crystal	symmetry	theory	potassium 3p occupation number per atom	potassium 3p band centre (filled states only, valence band top at zero) [eV]	zinc 3d occupation number per atom	zinc 3d band centre (filled states only, valence band top at zero) [eV]	chromium 3d occupation number per atom	chromium 3d band centre (filled states only, valence band top at zero) [eV]
K2ZnCr2O8·2H2O	C2/c	r2SCAN	6.0	-10.74	9.9	-3.86	3.9	-3.46